Computed values

| crystal | symmetry | case | method | result | measured |
|---|---|---|---|---|---|
| InGaP2 | P3m1 | - | DFT-HSE06 | calculated widest gap in the density of states around E$_{F}$ 1.630 eV; calculated electronic gap between occupied and empty levels 1.630 eV | InGaP2 (phase not stated): band gap 1.83 eV (p-type layer in tandem cell) |
| CdZnTe$_{2}$ (cadmium zinc telluride) | #156 | (11$\bar{2}$0) slab, 4.4 Å slab | DFT-HSE06 | calculated min. direct gap 3.292 eV | - |
| ZnSe (zinc selenide) | - | (110) slab, 10.0 Å slab | DFT-PBEsol | calculated min. direct gap 1.775 eV | bulk ZnSe (zincblende, F-43m): band gap 2.67 eV |
| S6 Se1 Sn4 Te1 | #160 | - | DFT-PBEsol | transverse elastic wave velocity in the polycrystal 2.168 km/s; Debye temperature Θ$_{D}$ from the average sound velocity 246.0 K | - |